Calculated properties

Formula & Symmetry & Case & Theory & Remark & Result \\
\hline
Ga$_2$Zn$_2$Ca$_2$Ba & R$\bar{3}$m & - & PBEsol & - & DOS within ~0.2 eV of E$_F$ 0.483 states/eV per atom; isotropic shear modulus μ (Hill approximation) 21.84 GPa; VRH-averaged elastic modulus E 54.05 GPa; C11 81.68 GPa; C12 22.85 GPa; C13 23.09 GPa \\
AgScLa$_2$ (110) surface & P4mm & slab thickness = 5.0 Å & WC & - & DOS within ~0.2 eV of E$_F$ 1.345 states/eV per atom \\
Ga$_5$Cu$_2$Ba (010) surface & Immm & slab thickness = 10.6 Å & PBEsol & - & DOS within ~0.2 eV of E$_F$ 0.329 states/eV per atom \\
In$_5$Ag (010) surface & Cmmm & slab thickness = 19.6 Å & LDA & doubtful & DOS within ~0.2 eV of E$_F$ 0.394 states/eV per atom \\
YSi$_2$ & - & slab model of the (110) surface, ca. 8 Å thick, outermost yttrium exchanged for scandium & PBEsol & - & DOS within ~0.2 eV of E$_F$ 0.457 states/eV per atom \\
NiRuSi & - & slab model of the (001) surface, ≈10-Å-thick layer with the outermost Ni substituted by Co, indices in the ordered crystal's lattice basis & HISS & - & DOS within ~0.2 eV of E$_F$ 0.276 states/eV per atom; spin polarization around the Fermi energy -6.09 %; maximum local spin moment 1.929 Bohr magnetons \\
NbTiO$_4$ (110) surface & I4$_1$md & slab thickness = 4.7 Å & r2SCAN & - & DOS within ~0.2 eV of E$_F$ 0.501 states/eV per atom \\
Ti$_2$SbTe$_2$ & R$\bar{3}$m & freestanding sheet, 3L & r2SCAN+SOC & - & DOS within ~0.2 eV of E$_F$ 0.608 states/eV per atom \\
WSc (001) surface & P4/nmm & slab thickness = 22.5 Å & SOGGA & - & DOS within ~0.2 eV of E$_F$ 0.821 states/eV per atom \\
Cr2Fe & Fmmm & - & PBEsol & - & DOS within ~0.2 eV of E$_F$ 0.876 states/eV per atom; mean Fermi velocity ⟨v$_F$⟩ 3.804 10⁵ m/s; spin polarization around the Fermi energy 10.51 %; isotropic shear modulus μ (Hill approximation) 121.5 GPa; VRH-averaged elastic modulus E 315.3 GPa; maximum local spin moment 1.874 Bohr magnetons \\
RhIrFeSc (110) surface & F$\bar{4}$3m & slab thickness = 4.4 Å & BEEF-vdW & - & DOS within ~0.2 eV of E$_F$ 1.002 states/eV per atom; spin polarization around the Fermi energy -9.17 %; maximum local spin moment 2.882 Bohr magnetons \\
Mg2Zn3Al2 & - & (010) film, about 10 Å thick (on the ordered crystal's own axes), with Ag for the outermost Mg & HSE06 & doubtful & DOS within ~0.2 eV of E$_F$ 0.356 states/eV per atom \\
InCuAu$_3$ & Pmmn & - & PBEsol & - & DOS within ~0.2 eV of E$_F$ 0.378 states/eV per atom \\
PtNi3Cu2Al4 & P3m1 & (11-20) surface, 6.0 Å film & HSE06 & - & DOS within ~0.2 eV of E$_F$ 0.372 states/eV per atom \\
A15 Fe & Pm-3n & (001) surface, 7.2 Å film & r2SCAN & - & DOS within ~0.2 eV of E$_F$ 0.727 states/eV per atom; spin polarization around the Fermi energy -67.80 %; maximum local spin moment 3.094 Bohr magnetons \\
W$_8$V (100) surface & I4/mmm & slab thickness = 18.8 Å & optB88-vdW & - & DOS within ~0.2 eV of E$_F$ 0.645 states/eV per atom \\